As measured, GaAsO4 (P3121) has a formation enthalpy of -240.6 kcal/mol (298 K). Within r2SCAN+U, GaAsO4 in Cmcm (no spin) is found to have an E_form of -1.73 eV atom⁻¹.
Cr₃TeBr₇ in P3m1 was studied in r2SCAN, where its E_form equals -0.99 eV atom⁻¹.
Within DD-RSH-CAM with spin-orbit coupling, Ba2InS3Br in Amm2 is found to have a calculated smallest vertical gap relative to the band gap E_g, both from DD-RSH-CAM of 0.01 eV.
Within r2SCAN+U, CoI₆ in P4̄2₁c is found to have an E_form of -0.11 eV atom⁻¹.
Ca₂PbO₄ in Pbam was studied in r2SCAN, where its high-frequency dielectric constant ε_∞ (r2SCAN) equals 4.27.
Within PBE, tetragonal Ruddlesden-Popper Sr3Hf2O7 in I4/mmm is found to have a net spin moment of 0.00 Bohr magnetons per atom.
Within r2SCAN+rVV10, Mn2IBrCl2 in R3m is found to have a net spin moment of 0.00 Bohr magnetons per atom.
AgAsTeO₆ in P312 was studied in r2SCAN, where its net spin moment equals 0.00 Bohr magnetons per atom.